According to DFT (PBEsol), TaWMo2N4 (space group P3m1, #156) has a cell length a of 2.992 Å, a unit-cell parameter c of 12.31 Å, a density of 10.65 g/cc and an average distance from each atom to its closest neighbor of 1.965 Å.
According to PBE+U, EuRu2Ga10 (space group Cmcm, #63) has a cell length a of 9.489 Å, a b of 10.16 Å and a unit-cell parameter c of 9.330 Å.